Calculated properties

| formula | space group | case | theory | B_0 [GPa] |
|---|---|---|---|---|
| LiMgCoPb | No. 216 | on the lattice of LiMgPtPb | MACE-MPA-0 (machine-learned potential) | 34 |